- Ru(0001)-p(2×2)-O (θ = 1/4, hcp sites), Br atom (bonded to Hf, and to 3 Ru of the surface; one of 2 alike) of intact adsorbed HfBr4, 0.99 nm⁻² coverage: r²SCAN ΔSCF on r²SCAN+rVV10 geometries (remark: its lab check passed, but had no case like this; partly dissociated, with a bond stretched by over 18%; a bond of the surface opens) BE(Br 3d5/2) relative to the Fermi edge with single-line experimental calibration 69.36 eV
- bare Cu(111) surface relative to amorphous SiO<sub>2</sub> with 4.1 OH nm⁻², initial uptake of (cyclopentadienyl)trimethoxohafnium with no inhibitor, under 10 Pa of precursor: transition-state theory on rev-vdW-DF2//r²SCAN+rVV10 (no better than guessing on published processes) (remark: this method missed its lab check on sticking probabilities; first steps on ideal surfaces, not a film's selectivity; one patch of a glass that a learned potential made; the limits are for a further step that takes 1 s or no time; the slab has a lower form; this approach missed its lab check on selectivity) lower bound on log10(r<sub>uptake</sub> on Cu(111) / r<sub>uptake</sub> on SiO<sub>2</sub>) at 150 °C -7.9, lower bound on log10(r<sub>uptake</sub> on Cu(111) / r<sub>uptake</sub> on SiO<sub>2</sub>) at 250 °C -9.7, lower bound on log10(r<sub>uptake</sub> on Cu(111) / r<sub>uptake</sub> on SiO<sub>2</sub>) at 350 °C -9.7, upper bound on log10 of the uptake-rate ratio, Cu(111) to SiO<sub>2</sub>, at 150 °C -6.7, upper bound on log10 of the uptake-rate ratio, Cu(111) to SiO<sub>2</sub>, at 250 °C -6.6, upper bound on log10 of the uptake-rate ratio, Cu(111) to SiO<sub>2</sub>, at 350 °C -5.5
- amorphous phase of In-Ga-Zn-O with 3:1:2 cation stoichiometry, O atom (bonded to 2 In and 1 Zn; 3.60 Å from the defect) at an O vacancy (charge 0; the missing O was bonded to 1 In, 1 Ga and 2 Zn; nearest metals Ga at 1.8 Å, Zn at 1.9 Å, Zn at 2.4 Å, In at 2.5 Å and In at 3.4 Å): r2SCAN (remark: not checked against measurements; a learned potential made the glass; with the core hole its sign may differ) initial-state oxygen 1s core-electron binding energy minus its mean value in the film without defects 0.00 eV, O 1s binding energy shift in the initial-state approximation, relative to the same atom without the defect -0.10 eV
- cyclic C(CH<sub>2</sub>)CCHCHCH adsorbed on the Pt(111) surface: r²SCAN+rVV10//rev-vdW-DF2 (remark: the same calculation in rev-vdW-DF2 missed its lab check) reaction energy of formation from gaseous CH<sub>4</sub> and gaseous H<sub>2</sub> 6.20 eV